DFT results

Crystal; System; Theory; Remark; 0 K thermochemical threshold energy [eV]
gas-phase dissociative electron attachment e⁻ + pyrimidine → C4H3N2⁻ (SMILES [c]1cncnc1) + H; -; CCSD(T)//ωB97X-D3(BJ); not checked against measurements; 3.02
the gas-phase dissociative electron attachment e⁻ + AsO(OH)2 → AsO(OH)⁻ + OH; -; ωB97M-V//ωB97X-D3(BJ); not checked against measurements; 0.60
the gas-phase dissociative electron attachment e⁻ + InEt(hmds) → In(hmds)⁻ + C2H5; hmds: bis(trimethylsilyl)amido; B2GP-PLYP-D3(BJ)//ωB97X-D3(BJ); not checked against measurements; 0.13
electron-induced dipolar dissociation of gaseous CF3COOH into CF3CO⁺ and OH⁻; parent molecule: trifluoroacetic acid; B2GP-PLYP-D3(BJ)//ωB97X-D3(BJ); not checked against measurements; 11.44
gas-phase dissociative ionization e⁻ + SiH2Et → SiH2 + C2H5⁺ + 2 e⁻; -; B2GP-PLYP-D3(BJ)//ωB97X-D3(BJ); not checked against measurements; 10.70
reaction CF2ClI(g) + e⁻ → CF2I⁺(g) + Cl⁻(g) + e⁻; -; r2SCAN-D4//ωB97X-D3(BJ); not checked against measurements; 7.83
gas-phase DEA reaction HONO + e⁻ → NO2⁻ + H; parent molecule: nitrous acid; B2GP-PLYP-D3(BJ)//ωB97X-D3(BJ); not checked against measurements; 0.95
gas-phase ionizing electron–CF3CH2CF3 collision yielding H + CF3CHCF3⁺ + 2e with the ion in a rearranged structure; parent molecule: 1,1,1,3,3,3-hexafluoropropane; PBE0-D3(BJ)//ωB97X-D3(BJ); -; 13.66
gas-phase electron-impact dissociative ionization e + GeF4 → GeF3⁺ + F + 2e; -; CCSD(T)//ωB97X-D3(BJ); not checked against measurements; 15.46
gas-phase ion-pair formation e⁻ + Al(OEt)2 → Al(OEt)⁺ + OEt⁻ + e⁻; -; r2SCAN-D4//ωB97X-D3(BJ); not checked against measurements; 9.67
reaction SnO(OH)2(g) + e⁻ → SnO(OH)⁻(g) + OH(g); -; B2GP-PLYP-D3(BJ)//ωB97X-D3(BJ); not checked against measurements; 0.08
gas-phase dissociative ionization e⁻ + BBr3(thf) → BBr2(thf)⁺ + Br + 2 e⁻; thf: tetrahydrofuran; ωB97M-V//ωB97X-D3(BJ); not checked against measurements; 9.04
gas-phase dissociative ionization e⁻ + Si2 → Si⁺ + Si + 2 e⁻; parent molecule: disilicon; ωB97M-V//ωB97X-D3(BJ); not checked against measurements; 11.23
gas-phase ion-pair formation e⁻ + nPrNH2 → CH3CH2CH2NH⁺ (rearranged) + H⁻ + e⁻; parent molecule: propylamine; PBE0-D3(BJ)//ωB97X-D3(BJ); not checked against measurements; 8.71
the gas-phase dissociative ionization e⁻ + Ni(EtCp)H → NiH⁺ + EtCp + 2 e⁻; -; PBE0-D3(BJ)//ωB97X-D3(BJ); not checked against measurements; 11.26
the gas-phase dissociative ionization e⁻ + C2F5CH=CH2 → CF3CFCHCH2⁺ + F + 2 e⁻; parent molecule: 3,3,4,4,4-pentafluoro-1-butene; ωB97M-V//ωB97X-D3(BJ); -; 12.85
the gas-phase dissociative electron attachment e⁻ + VO(NH2)3 → V(NH2)3 + O⁻; -; PBE0-D3(BJ)//ωB97X-D3(BJ); not checked against measurements; 4.62
gas-phase dissociative electron attachment e⁻ + AlMe3(OH2) → AlMe3⁻ + H2O; -; ωB97M-V//ωB97X-D3(BJ); not checked against measurements; 0.85
gas-phase dissociative ionization e⁻ + AlCl2(NMe3) → AlCl2⁺ + NMe3 + 2 e⁻; -; CCSD(T)//ωB97X-D3(BJ); not checked against measurements; 9.30
electron-capture-induced dissociation of vapor-phase Ga(PH3) into PH3 and Ga⁻; -; ωB97M-V//ωB97X-D3(BJ); "not checked against measurements; an atom's spin-orbit lowering may be too small"; -0.04
H⁺ fragment ion production via e⁻ + RuHCl2 → RuCl2 + H⁺ + 2e⁻ in the gas phase; -; r2SCAN-D4//ωB97X-D3(BJ); not checked against measurements; 16.06
Li–F bond cleavage on electron attachment to gas-phase LiF giving F⁻ and neutral Li; -; B2GP-PLYP-D3(BJ)//ωB97X-D3(BJ); not checked against measurements; 2.46
the gas-phase dissociative electron attachment e⁻ + SnCl2(NEt2) → SnCl2 + NEt2⁻; -; B2GP-PLYP-D3(BJ)//ωB97X-D3(BJ); not checked against measurements; 0.41
the gas-phase dissociative electron attachment e⁻ + ClCO → CO + Cl⁻; -; r2SCAN-D4//ωB97X-D3(BJ); not checked against measurements; -2.78